When La6CoRh (R-3) is calculated with DFT-r2SCAN, the average QTAIM charge of La is 0.64 e, the average QTAIM charge of Co is -1.83 e and the average QTAIM charge of Rh is -2.01 e.
We ran r2SCAN+rVV10 on RbLiUTe3 (Cmcm) and found that its average QTAIM charge of Rb is 0.80 e, its average QTAIM charge of Li is 0.86 e, its average QTAIM charge of U is 1.79 e and its average QTAIM charge of Te is -1.15 e.
When LaAu9Sn2 (R-3m) is calculated with DFT-r2SCAN, the average QTAIM charge of La is 1.81 e, the average QTAIM charge of Au is -0.30 e and the average QTAIM charge of Sn is 0.46 e.
We ran r2SCAN+rVV10 on InZr4Se8 (R-3m) and found that its average QTAIM charge of In is 0.85 e, its average QTAIM charge of Zr is 1.95 e and its average QTAIM charge of Se is -1.08 e.